* amorphous InGaZnO₄ with a low mass density of 5.24 g cm⁻³, O atom (neighbours Zn at 1.94 Å (which has 4 O), Zn at 1.96 Å (4 O), In at 2.00 Å (4 O); 3.72 Å from the defect) at an O vacancy (charge 0; the missing O was bonded to 1 In, 1 Ga and 1 Zn; nearest metals Zn at 1.7 Å, In at 1.7 Å, Ga at 2.8 Å, In at 3.1 Å and Ga at 3.3 Å): LAK with a full core hole on r2SCAN geometries (remark: such values missed their lab check; a learned potential made the glass) O K-edge XANES onset shift (same atom, with defect minus without) -0.65 eV, O K-edge absorption centroid shift relative to the same atom without the defect 0.18 eV